Simulation summary

Calculations on 1T-PtSe2 (P-3m1) (+0.75% shear strain between [1-100] and [0001]) with PBE+D3(BJ) (remark: without LO-TO splitting) yield a highest-frequency Γ mode without LO–TO splitting of 217 cm-1. With PET-MAD-S 1.6 (machine-learned potential), we obtain for C11b Ni₂Ta (pressurized to 5 GPa) (remark: without LO-TO splitting) a highest-frequency Γ mode without LO–TO splitting of 276 cm-1. With DFT-PBE, we obtain for Na4Br3Cl (Pm-3m) (on the lattice of Ag4Br3Cl) (remark: doubtful; without LO-TO splitting) a highest-frequency Γ mode without LO–TO splitting of 182 cm-1. With DFT-PBE, we obtain for AgAuO (P4/mmm, tetragonal) (remark: without LO-TO splitting) a highest-frequency Γ mode without LO–TO splitting of 412 cm-1.